Computed values

According to DD-RSH-CAM, arsenic substituting for yttrium in YAG (Y₃Al₅O₁₂) (remark: a further charge may be stable) has a lowest stable charge state of -2 e.

According to r2SCAN, a missing oxygen atom with 2 added hydrogen atoms near the interface of Al₂O₃ with the cation-terminated In₀.₅Ga₀.₅As(001) substrate (0.1 Å below interface 1 on the In₀.₅Ga₀.₅As side, top Al₂O₃/cation-terminated In₀.₅Ga₀.₅As(001) interface) (remark: one site in one model; the same calculation in HSE06 missed its lab check) has a +2/0 CTL relative to the In₀.₅Ga₀.₅As VBM of 0.18 eV.